Crystal	Space group	Case	Theory	Result
Ti₄N₃	C2/m, #12	(3 1 -1) face	DFT (r2SCAN)	E_vac − EF 3.06 eV
ZnSnO₂	Pca2₁, #29	-	hybrid DFT (HSE06)	mean atomic volume 16.5 A^3/atom
Ga5As5H5IBr4	Cm	-	hybrid DFT (HSE06)	calculated band gap 1.85 eV
HfWRe₂N₆	Amm2, #38	-	DFT (r2SCAN)	bulk modulus 257 GPa
BeGa₂O₄	I-42d, #122	(1 0 1) face	DFT (r2SCAN)	IP 6.61 eV
Cs₂MnWN₄	Cm, #8	-	DFT (r2SCAN)	formation enthalpy -0.54 eV atom⁻¹
Cu₂AuVSe₄	P-42m, #111	temperature: 600, bands: hse06, carriers: holes, doping: 19	AMSET without the carriers' screening of phonons (r2SCAN's bands fitted to HSE06's, with spin-orbit coupling)	hole mobility at 600 K (AMSET) 74 cm² V⁻¹ s⁻¹; AMSET hole mobility along the second-best axis at 600 K 54 cm² V⁻¹ s⁻¹; polar optical phonon (POP) fraction of intrinsic hole scattering at 600 K 89 %; polar optical phonon scattering rate of holes in the pure crystal at 600 K 31.2 per ps; μh (p = 10¹⁹ cm⁻³, 600 K, AMSET) 45 cm² V⁻¹ s⁻¹; p-type conductivity at p = 10¹⁹ cm⁻³ and 600 K (AMSET) 72 S/cm
Ni₂Cu₃Zn₄Ga	P4/mmm, #123	(1 1 1) face, NSP calculation	DFT (r2SCAN)	surface formation energy 1.48 J m-2
TiCo₆Ga₅	Cmmm, #65	-	DFT (r2SCAN)	bulk modulus 179 GPa
Tl₃TmF₆	P2₁/c, #14	-	the Bethe-Salpeter equation (on r2SCAN's bands)	S1 exciton binding energy (BSE) 0.963 eV; energy of the lowest singlet exciton relative to the lowest triplet 741.6 meV; lowest bright exciton oscillator strength for optimally polarised light 16.1 per nm³; total oscillator strength of the first bright excitonic transition 5.38 per nm³; splitting between the lowest singlet and the first non-dark singlet 128 meV; energy offset ΔE of the lowest optically bright exciton from the lowest singlet state 128 meV
ZrSnO3	R-3	-	HSE06+D3	calculated band gap 2.82 eV
Mg₂Zn₅Al₂O₁₄H₁₄Br₄Cl₂F₄	P-1, #2	-	hybrid DFT (HSE06)	calculated band gap 2.99 eV